Calculated properties

K2Hg2NiSe4 in C2/m was studied in r2SCAN+rVV10, where its net spin moment equals 0.00 μB/atom.

PaON in Pnma (no spin) was studied in r2SCAN+rVV10, where its mean atomic volume equals 12.4 Å³/atom.

Within r2SCAN+rVV10, chalcopyrite-ordered GaSb0.5As0.5 is found to have a crystal density of 5.51 g cm⁻³, an energy relative to competing phases of 16 meV per atom and a cohesive energy E_c of 3.29 eV atom⁻¹.

Within r2SCAN+rVV10, Tl2AgSbSe4 in I-42m is found to have a bulk modulus K of 30 GPa.

Within r²SCAN, RuSi4P4 in P1 is found to have a crystal density of 3.70 g cm⁻³, an energy relative to competing phases of -76 meV per atom and a cohesive energy E_c of 4.69 eV atom⁻¹.

Mn3Cu3SbAs2 in P-62m was studied in r²SCAN, where its mean atomic volume equals 16.2 Å³/atom.

TiTaB4 in Pmma was studied in r²SCAN, where its mean atomic volume equals 8.8 Å³/atom.

Within HSE06, YCuSe2 in P2/m is found to have a theoretical E_gap of 1.75 eV.

RbC8I in Imm2 was studied in rev-vdW-DF2, where its crystal density equals 3.11 g cm⁻³, its energy relative to competing phases equals 56 meV per atom and its N(E_F) equals 0.00 per eV per atom.

Within r²SCAN, Co3Si4O12 in C2/m is found to have a theoretical smallest valence-to-conduction band separation at the same k-point of 1.21 eV.

Within r²SCAN, LiNbO3 in I4/m is found to have a net spin moment of 0.00 μB/atom.

Re2Be3B in P63/mmc was studied in PBE, where its theoretical E_gap equals 0.00 eV.